Within a search for surface states (r2SCAN+rVV10), PrCd₃P₃ (P6₃/mmc, no. 194) (remark: 4f levels left out) is found to have a calculated extension of empty surface states into the gap from the conduction band edge of 0.00 eV, a calculated energy by which filled surface states extend into the bandgap of 0.09 eV and a calculated combined extension of occupied and unoccupied surface states into the gap of 0.09 eV.
Cu₂GaBSe₄ (I4̄, no. 82) was studied in a search for surface states (r2SCAN) (remark: may differ on a face or cut of like energy), where its calculated extension of empty surface states into the gap from the conduction band edge equals 0.00 eV, its calculated energy by which filled surface states extend into the bandgap equals 0.00 eV and its calculated combined extension of occupied and unoccupied surface states into the gap equals 0.00 eV.
BaZn2O3 (Immm) was studied in a search for surface states (r2SCAN) (remark: may differ on a face or cut of like energy), where its calculated extension of empty surface states into the gap from the conduction band edge equals 0.09 eV, its calculated energy by which filled surface states extend into the bandgap equals 0.00 eV and its calculated combined extension of occupied and unoccupied surface states into the gap equals 0.09 eV.
Within a search for surface states (r2SCAN), PbZrO₄ (I4₁/a, no. 88) (remark: may differ on a face or cut of like energy) is found to have a calculated extension of empty surface states into the gap from the conduction band edge of 0.19 eV, a calculated energy by which filled surface states extend into the bandgap of 0.03 eV and a calculated combined extension of occupied and unoccupied surface states into the gap of 0.22 eV.
lanthanum zirconate (Fd3̄m, no. 227) was studied in a search for surface states (r2SCAN) (remark: a learned potential puts a cut that couldn't be used 0.40 J/m² lower), where its calculated extension of empty surface states into the gap from the conduction band edge equals 1.39 eV, its calculated energy by which filled surface states extend into the bandgap equals 0.77 eV and its calculated combined extension of occupied and unoccupied surface states into the gap equals 2.16 eV.
monoclinic aluminum niobate (C2/m, no. 12) was studied in a search for surface states (r2SCAN) (remark: may differ on a face or cut of like energy), where its calculated extension of empty surface states into the gap from the conduction band edge equals 0.00 eV, its calculated energy by which filled surface states extend into the bandgap equals 0.39 eV and its calculated combined extension of occupied and unoccupied surface states into the gap equals 0.39 eV.
Within a search for surface states (r2SCAN), ordered Sc₀.₅Al₀.₅N (Pmc2₁, no. 26) (remark: may differ on a face or cut of like energy) is found to have a calculated extension of empty surface states into the gap from the conduction band edge of 0.86 eV, a calculated energy by which filled surface states extend into the bandgap of 0.14 eV and a calculated combined extension of occupied and unoccupied surface states into the gap of 1.00 eV.
Ba2SiTe4 (P21/m) was studied in a search for surface states (r2SCAN+rVV10) (remark: may differ on a face or cut of like energy), where its calculated extension of empty surface states into the gap from the conduction band edge equals 0.00 eV, its calculated energy by which filled surface states extend into the bandgap equals 0.00 eV and its calculated combined extension of occupied and unoccupied surface states into the gap equals 0.00 eV.
Within a search for surface states (r2SCAN), Ta₃O₆N (Cm, no. 8) is found to have a calculated extension of empty surface states into the gap from the conduction band edge of 0.00 eV, a calculated energy by which filled surface states extend into the bandgap of 0.67 eV and a calculated combined extension of occupied and unoccupied surface states into the gap of 0.67 eV.
AgCuGa2Te2Se2 (C2) was studied in a search for surface states (r2SCAN+rVV10) (remark: may differ on a face or cut of like energy), where its calculated extension of empty surface states into the gap from the conduction band edge equals 0.00 eV, its calculated energy by which filled surface states extend into the bandgap equals 0.00 eV and its calculated combined extension of occupied and unoccupied surface states into the gap equals 0.00 eV.
Ag₃BiTe₃ (R3̄, no. 148) was studied in a search for surface states (r2SCAN+rVV10) (remark: may differ on a face or cut of like energy; a narrow gap among heavy atoms, without spin-orbit coupling), where its calculated extension of empty surface states into the gap from the conduction band edge equals 0.05 eV, its calculated energy by which filled surface states extend into the bandgap equals 0.00 eV and its calculated combined extension of occupied and unoccupied surface states into the gap equals 0.05 eV.
Sr2YSbO6 (P21/c) was studied in a search for surface states (r2SCAN) (remark: may differ on a face or cut of like energy), where its calculated extension of empty surface states into the gap from the conduction band edge equals 1.46 eV, its calculated energy by which filled surface states extend into the bandgap equals 0.61 eV and its calculated combined extension of occupied and unoccupied surface states into the gap equals 2.07 eV.
chalcopyrite BeSiAs₂ (I4̄2d, no. 122) was studied in a search for surface states (r2SCAN) (remark: may differ on a face or cut of like energy), where its calculated extension of empty surface states into the gap from the conduction band edge equals 0.72 eV, its calculated energy by which filled surface states extend into the bandgap equals 0.00 eV and its calculated combined extension of occupied and unoccupied surface states into the gap equals 0.72 eV.
Within a search for surface states (r2SCAN+rVV10), TlHoTe2 (R-3m) (remark: a narrow gap among heavy atoms, without spin-orbit coupling; 4f levels left out) is found to have a calculated extension of empty surface states into the gap from the conduction band edge of 0.00 eV, a calculated energy by which filled surface states extend into the bandgap of 0.00 eV and a calculated combined extension of occupied and unoccupied surface states into the gap of 0.00 eV.
Within a search for surface states (r2SCAN), half-Heusler ThPtSn (remark: may differ on a face or cut of like energy) is found to have a calculated extension of empty surface states into the gap from the conduction band edge of 0.17 eV, a calculated energy by which filled surface states extend into the bandgap of 0.55 eV and a calculated combined extension of occupied and unoccupied surface states into the gap of 0.72 eV.
neodymium(III) sulfide (Pnma, no. 62) was studied in a search for surface states (r2SCAN+rVV10) (remark: 4f levels left out), where its calculated extension of empty surface states into the gap from the conduction band edge equals 0.00 eV, its calculated energy by which filled surface states extend into the bandgap equals 0.00 eV and its calculated combined extension of occupied and unoccupied surface states into the gap equals 0.00 eV.
Within a search for surface states (r2SCAN+rVV10), ordered ZnTe₀.₈₇₅Se₀.₁₂₅ (P4̄2m, no. 111) (remark: may differ on a face or cut of like energy) is found to have a calculated extension of empty surface states into the gap from the conduction band edge of 0.00 eV, a calculated energy by which filled surface states extend into the bandgap of 0.00 eV and a calculated combined extension of occupied and unoccupied surface states into the gap of 0.00 eV.
CuGa₂AsSe₂ (I4̄m2, no. 119) was studied in a search for surface states (r2SCAN+rVV10), where its calculated extension of empty surface states into the gap from the conduction band edge equals 0.00 eV, its calculated energy by which filled surface states extend into the bandgap equals 0.00 eV and its calculated combined extension of occupied and unoccupied surface states into the gap equals 0.00 eV.
Within a search for surface states (r2SCAN+rVV10), alpha-AgSbS2 (C2/c) (remark: may differ on a face or cut of like energy) is found to have a calculated extension of empty surface states into the gap from the conduction band edge of 0.00 eV, a calculated energy by which filled surface states extend into the bandgap of 0.00 eV and a calculated combined extension of occupied and unoccupied surface states into the gap of 0.00 eV.
ordered Mg₀.₂₅Hg₀.₂₅Cd₀.₅Se (I4̄2m, no. 121) was studied in a search for surface states (r2SCAN+rVV10) (remark: may differ on a face or cut of like energy), where its calculated extension of empty surface states into the gap from the conduction band edge equals 0.00 eV, its calculated energy by which filled surface states extend into the bandgap equals 0.02 eV and its calculated combined extension of occupied and unoccupied surface states into the gap equals 0.02 eV.
Within a search for surface states (r2SCAN), Cu₂ZnSiTe₂Se₂ (C2, no. 5) (remark: may differ on a face or cut of like energy) is found to have a calculated extension of empty surface states into the gap from the conduction band edge of 0.00 eV, a calculated energy by which filled surface states extend into the bandgap of 0.00 eV and a calculated combined extension of occupied and unoccupied surface states into the gap of 0.00 eV.
Within a search for surface states (r2SCAN), ordered In₁.₅Al₀.₅O₃ (R3̄, no. 148) (remark: may differ on a face or cut of like energy) is found to have a calculated extension of empty surface states into the gap from the conduction band edge of 0.38 eV, a calculated energy by which filled surface states extend into the bandgap of 0.90 eV and a calculated combined extension of occupied and unoccupied surface states into the gap of 1.29 eV.
Within a search for surface states (r2SCAN), ordered Cd₀.₅Zn₀.₅Te (I4̄2d, no. 122) (remark: may differ on a face or cut of like energy) is found to have a calculated extension of empty surface states into the gap from the conduction band edge of 0.00 eV, a calculated energy by which filled surface states extend into the bandgap of 0.00 eV and a calculated combined extension of occupied and unoccupied surface states into the gap of 0.00 eV.
PbHfS3 (Pnma) was studied in a search for surface states (r2SCAN+rVV10), where its calculated extension of empty surface states into the gap from the conduction band edge equals 0.00 eV, its calculated energy by which filled surface states extend into the bandgap equals 0.00 eV and its calculated combined extension of occupied and unoccupied surface states into the gap equals 0.00 eV.